Computed values

PdHg₆ [R-3m, rhombohedral], on the lattice of PdAu6
functional: MS-PBEl
theoretical VBM–CBM gap: 0.00 eV